TASK run on rhombohedral CdAl₄Sb₄Se (space group R3m, No. 160), uniaxial [112̄0] strain of +2.4% finished: average electron effective mass = 0.21 mₑ
TASK run on rhombohedral SiCl₃ (space group R3̄, No. 148), at p = 1.5 GPa finished: computed Eg^dir = 6.511 eV
r2SCAN+D3(BJ) run on triclinic C₈H₅FN₂O₆ (space group P1̄, No. 2) (remark: doubtful) finished: harmonic mean of the directional hole effective masses = 7.887 mₑ
WC run on Hf3In2 (space group R-3m), at 2 GPa finished: density of states N(E) averaged over approximately EF ± 0.2 eV = 0.967 states/eV per atom
GGA-PBEsol run on tetragonal NpAu₂Si₂ (space group I4/mmm, No. 139) finished: net spin moment = 0.79 Bohr magnetons per atom
r²SCAN run on tetragonal Y₆AlN₇ (space group I4/mmm, No. 139) finished: V/N = 14.0 A^3/atom
optB88-vdW run on hexagonal manganese (Mn) (space group P6₃/mmc, No. 194) finished: density of states N(E) averaged over approximately EF ± 0.2 eV = 1.346 states/eV per atom
HSE run on monoclinic Ba₂LaNbO₆ (space group C2/m, No. 12), +3% shear deformation between [010] and [100] finished: computed Eg^dir = 4.746 eV, E_strained − E_unstrained = 1.484 meV per atom, tangential stress = 1.057 GPa
r²SCAN run on LaFeO3 (space group Imma), -0.8% biaxial strain in the (001) plane finished: unit-cell parameter a = 5.493 angstrom, cell parameter along the b axis = 7.809 angstrom, c-axis length = 5.637 angstrom, density = 6.668 g/cm3, average nearest-neighbor distance = 2.078 angstrom, minimum first-shell distance around La = 2.374 angstrom [expt.: unstrained LaFeO3 (perovskite, Pnma): density 6.631 g/cm³ (from unit-cell volume)]
rVV10 run on trigonal ordered Sb₂Se₀.₅S₀.₅ (space group P3̄m1, No. 164) finished: density of states N(E) averaged over approximately EF ± 0.4 eV = 0.543 states/eV per atom
r²SCAN run on Mg3Sn2ZnO6 (space group P4mm), at 4.5 GPa finished: harmonic mean of the directional hole effective masses = 1.729 mₑ
GGA-PBEsol run on Co3AgNi4 (space group P4/mmm) finished: density of states N(E) averaged over approximately EF ± 0.2 eV = 1.130 states/eV per atom, DOS spin polarization near EF = -72.03 %, maximum local spin moment = 1.688 Bohr magnetons